DFT results

crystal & symmetry & case & theory & remark & result \\
\hline
the reaction RuH(PF2)* → Ru(PF2)* + H* on Ru(0001) & - & - & RPBE//rev-vdW-DF2 & - & forward activation barrier from the adsorbed reactant 0.14 eV \\
amorphous SiO$_2$ surface with an OH density of 4.1 nm⁻² & - & reaction O-H* + Ru(acac)3 → O-Ru(acac)2* + Hacac (Ru(acac)3 = tris(acetylacetonato)ruthenium) at a full inhibitor layer of bis(dimethylamino)dimethylsilane (bound by SiMe2(NMe2)2 + H* → SiC4H12N* + C2H7N; 2.1 per nm²), less one molecule per cell,, surface cell area 1.45 nm², p = 10 Pa & transition-state theory on optB88-vdW//r2SCAN+rVV10 & not checked against measurements; one patch of a glass that a learned potential made; the reference layer relaxed to a lower form; the slab has a lower form; with estimated vibrations & log10 of the net turnover frequency in s⁻¹ at 150 °C, neglecting competing reactions -8.0; log10 of the net turnover frequency in s⁻¹ at 250 °C, neglecting competing reactions -3.8; log10 of the net turnover frequency in s⁻¹ at 350 °C, neglecting competing reactions -2.9 \\
titanium disilicide & No. 70 & freestanding 1.07 nm (001) film, a < b < c, 5 atomic layers thick, T = 300 K, transport along [100] & DFT (r2SCAN) & not checked against measurements; magnetic here, unlike the bulk, perhaps spuriously; functionals differ widely on its moments & G$_{ball}$/W 5.91 G₀/nm; Sharvin conductance per unit cross section G$_{Sh}$/A 0.430 ×10¹⁵ S/m²; Sharvin conductance per unit area relative to the bulk value 0.642; relative conductivity σ/σ$_{bulk}$ (constant-τ approximation, same τ for both) 0.434; percentage of ballistic conductance carried by majority-spin electrons 61 % \\
interstitial C at the asymmetric 48.9° grain boundary (1 -4 0)/(-10 -2 7) (Σ51) in bcc Mo & - & site ranked 77 of 123 from the most stable by a learned potential, 0.81 solute atoms per nm² & r2SCAN + Landauer transport & this method missed its lab check on pure metals' clean boundaries & segregation-induced change in GB specific resistance 0.047 fΩ m²; RA product 1.07 fΩ m²; mean electron reflection probability for incidence from the (1 $\bar{4}$ 0) grain 57.5 %; mean electron reflection probability for incidence from the ($\bar{1}$0 $\bar{2}$ 7) grain 55.3 %; ballistic Landauer conductance per unit area 0.5290 ×10¹⁵ S/m² \\
wurtzite beryllium oxide & - & fluorine at the oxygen position (F$_\text{O}$), net charge +1 e & r2SCAN + T-matrix & not checked against measurements; the defect's scattering is probably a little low; a weak resonance can come from the cell's size & ν$_{res}$ for phonon scattering 7.0 THz \\
hexagonal La2O3 & P-3m1 & Na on La's site & DFT (r2SCAN) & this charge state isn't settled & Bader charge on Na for defect charge state q = +1 0.87 e \\
single Mo adatom on Pt-substituted Co(0001) (Pt in 1/4 of the top layer) & - & - & transition-state theory on RPBE & not checked against measurements; functionals disagree on its spin; the added element's arrangement is assumed; the prefactor is assumed, and may be tenfold off & site-exchange rate per path with a top-layer atom, 25 °C 1.3e-08 s⁻¹; site-exchange rate per path with a top-layer atom, 100 °C 0.00019 s⁻¹; site-exchange rate per path with a top-layer atom, 250 °C 11 s⁻¹; site-exchange rate per path with a top-layer atom, 400 °C 5000 s⁻¹ \\
In-doped wurtzite AlN with In on 16.7% of cation sites & - & (0001) film, -1% biaxial strain, one Al$_{40}$In$_8$N$_{48}$ SQS & DFT (r2SCAN) & not checked against measurements & lattice constant a 3.145 Å; c 5.137 Å \\
S substituting for Sc at the coincidence interface of Al$_3$Sc(111) with N-terminated WC-type TaN(0001) & - & most favorable segregation site, 1 solute per 0.87 nm², supercell with 1:4 surface cells, rotation angle 0°, in-plane strains in TaN of -1.6% and -1.6% & DFT (r2SCAN) & an idealized interface, with no sites tried inside the TaN & distance between the sulfur solute and its closest aluminum neighbor 2.35 Å; distance between the sulfur solute and its closest nitrogen neighbor 3.15 Å; S solute charge from Bader analysis -1.76 e; V$_{Voronoi}$ of the S solute 16.4 Å³ \\
InGaZnO$_4$ (amorphous, quench rate = 270 K/ps) & - & In atom (bonded to 5 O; to 6 O without the defect; 2.55 Å from the defect) at an O vacancy (charge 0; the missing O was bonded to 2 In and 1 Ga; nearest metals Ga at 1.6 Å, In at 1.7 Å, In at 2.5 Å, In at 3.5 Å and In at 3.5 Å) & DFT (r2SCAN) & such values missed their lab check, which had only other elements; a learned potential made the glass & quadrupole coupling constant C_Q of ¹¹⁵In 274 MHz; electric-field-gradient (EFG) asymmetry η 0.21 \\
Al_i in amorphous Sc$_2$O$_3$ & - & in charge state +3, mean value across supercells & DFT (r2SCAN) & a learned potential made the glass & Bader charge of Al in the initial state of the migration 2.56 e; total magnetic moment in the initial state of migration 0 μ_B; nearest-neighbor distance of Al in the initial state of migration 1.75 Å; strain energy of the amorphous host at the initial state of the hop 5.23 eV \\
amorphous mixed oxide of indium, gallium and zinc in the atomic proportions 10:1:1 & - & In atom (bonded to 6 O; 3.46 Å from the defect) at interstitial H (charge -1; as H on metal; nearest metals In at 1.7 Å, In at 2.2 Å, Zn at 2.3 Å, Zn at 3.4 Å and In at 3.5 Å) & DFT (r2SCAN) & not checked against measurements; a learned potential made the glass; usually not the lowest form at this charge; includes a lasting rearrangement of the glass; without the cell's charged background, about 0.2 eV higher per unit of positive charge; with the core hole its sign may differ & initial-state In 1s core-level shift (CLS) from the mean In binding energy in the defect-free film 0.13 eV; In 1s binding energy shift in the initial-state approximation, relative to the same atom without the defect 0.16 eV \\
amorphous Si$_3$N$_4$ with surface concentrations [F] = 4.3 nm⁻² and [NH] = 4.3 nm⁻² & - & etch step (*N)3SiF + HF(g) + H2O(g) → (*N)2SiF2 + *NH + H2O(g) (HF breaking the Si-N back bond, with H2O as the proton's relay), Si site with initial bond lengths Si-F 1.58 Å and Si-N 1.73, 1.77, 1.80 Å, breaking the 1.77 Å bond, 1.16 nm² cell & r2SCAN+rVV10 & its edge-sharing tetrahedra may be unusually reactive; one patch of a glass that a learned potential made; one site of one small amorphous model; the surface is metastable, as it has a lower form & highest occupied energy level of the slab relative to vacuum after the reaction step and removal of any gaseous product -6.06 eV; position of the slab's lowest empty electronic level after the step and loss of any gaseous product (vacuum level set to zero) -1.98 eV; change in outward dipole moment per cell after the reaction step and removal of any gaseous product, relative to the surface before the step 0.11 e Å \\
C at the Σ11 (113)[1$\bar{1}$0] STGB of Cu (fcc) & - & interstitial occupancy, solute areal density of 1.18×10¹⁴ cm⁻² & r2SCAN + Landauer transport & this method missed its lab check on pure metals' clean boundaries & segregation-induced change in GB specific resistance 0.145 fΩ m²; RA product 0.210 fΩ m²; 1 − T̄ (T̄ = mean electron transmission probability) 19.2 %; ballistic Landauer conductance per unit area 0.9165 ×10¹⁵ S/m² \\
perovskite SrTiO3 with 6 Sn for Ti in 8 formula units & - & one quasi-random cell, stress-free, space group P21, pseudocubic axes a ≤ b ≤ c, single domain at 0 K and fixed strain & r2SCAN+rVV10 with PBEsol's Born charges and ε∞ & not checked against measurements; omits the quantum motion that keeps real SrTiO3 non-polar & dielectric constant along b between fields of ±1 MV/cm 23.6; b-axis polarisation at 1 MV/cm relative to zero field 2.00 μC cm⁻²; ESD at 1 MV/cm along b 1.00 J/cm³ \\
NiHfP & No. 62 & after r2SCAN structural relaxation, unit cell with b < a < c & LAK & - & ρ₀λ product along a (constant mean free path approximation) 14.9 ×10⁻¹⁶ Ω m²; ρλ along the b axis at constant λ 28.5 ×10⁻¹⁶ Ω m²; c-axis ρ₀λ figure of merit in the constant-mean-free-path approximation 23.1 ×10⁻¹⁶ Ω m²; resistivity scaling figure of merit ρλ (constant-λ approximation, from orientation-averaged σ) 20.6 ×10⁻¹⁶ Ω m² \\